Calculated properties

When MoVB2 (space group Pmc2_1) is calculated with r²SCAN, the average interband contribution to Im(ε) in the 800–2500 nm range is 39.
When RhCaGe (space group P4/nmm) is calculated with r²SCAN, the average interband contribution to Im(ε) in the 800–2500 nm range is 19.
When InPtLa (space group Pnma) is calculated with r²SCAN, the average interband contribution to Im(ε) in the 800–2500 nm range is 42.
We ran r²SCAN on Sc4MgRhGa2 (space group R-3m) and found that its average interband contribution to Im(ε) in the 800–2500 nm range is 27.
When La4GeTe3 (space group Cmmm) is calculated with r2SCAN+rVV10, the average interband contribution to Im(ε) in the 800–2500 nm range is 5.0.
We ran r²SCAN on Pd6AuAl (space group P4/mmm) and found that its average interband contribution to Im(ε) in the 800–2500 nm range is 37.
When TiCu5Ga2 (space group P4/mmm) is calculated with r²SCAN, the average interband contribution to Im(ε) in the 800–2500 nm range is 29.
We ran r²SCAN on AuPdRh2Sc4 (space group R-3m) and found that its average interband contribution to Im(ε) in the 800–2500 nm range is 16.
When AlMo3B4 (space group Pmmm) is calculated with r²SCAN, the average interband contribution to Im(ε) in the 800–2500 nm range is 22.
When Ga7ZnSr2 (space group P-4m2) is calculated with r²SCAN, the average interband contribution to Im(ε) in the 800–2500 nm range is 23.
When PdNa3As3 (space group C2/m) is calculated with r²SCAN, the average interband contribution to Im(ε) in the 800–2500 nm range is 12.
When AlAu2Cu3 (space group Cmmm) is calculated with r²SCAN, the average interband contribution to Im(ε) in the 800–2500 nm range is 35.
When PdAg2Au (space group P4/mmm) is calculated with r²SCAN, the average interband contribution to Im(ε) in the 800–2500 nm range is 15.
We ran r²SCAN on InHf2 (space group I4/mmm) and found that its average interband contribution to Im(ε) in the 800–2500 nm range is 20.
When InCo4Ti3 (space group P4/mmm) is calculated with r²SCAN, the average interband contribution to Im(ε) in the 800–2500 nm range is 20.
We ran r²SCAN on ScP (scandium monophosphide) (space group P6_3/mmc) and found that its average interband contribution to Im(ε) in the 800–2500 nm range is 8.3.
We ran r²SCAN on Rh2FeV (space group P4/mmm) and found that its average interband contribution to Im(ε) in the 800–2500 nm range is 33.
We ran r²SCAN on Cu2Fe (space group I4/mmm) and found that its average interband contribution to Im(ε) in the 800–2500 nm range is 21.
When Al8Ni6Mg (space group R-3) is calculated with r²SCAN, the average interband contribution to Im(ε) in the 800–2500 nm range is 19.
We ran r²SCAN on GaIr5Ti4 (space group P4/mmm) and found that its average interband contribution to Im(ε) in the 800–2500 nm range is 19.
When Zr2MgYN (space group P4/mmm) is calculated with r²SCAN, the average interband contribution to Im(ε) in the 800–2500 nm range is 20.
When Ga3NiY2 (space group P3m1) is calculated with r²SCAN, the average interband contribution to Im(ε) in the 800–2500 nm range is 36.
When ZrPS (space group P4/nmm) is calculated with r²SCAN, the average interband contribution to Im(ε) in the 800–2500 nm range is 11.
When Al5Ru (space group P-62m) is calculated with r²SCAN, the average interband contribution to Im(ε) in the 800–2500 nm range is 15.